compound & system & theory & remark & binding energy to the surface (negative if bound) [eV] \\
\hline
SbBr$_{3}$ on an otherwise clean Cu(111) surface & coverage 1.14 × 10¹⁴ cm⁻², molecular state & r2SCAN+rVV10 & this method missed its lab check; at best metastable, as a reacted form is lower in r2SCAN+rVV10 & -1.05 \\
amorphous SiO$_{2}$ bearing 4.1 Si-CH$_{3}$ per nm², with adsorbed Mo(C$_{6}$H$_{6}$)$_{2}$ & coverage 0.69 × 10¹⁴ cm⁻², molecular state & RPBE-D3//r2SCAN+rVV10 & not checked against measurements; one small patch, and a learned potential made the glass & -0.58 \\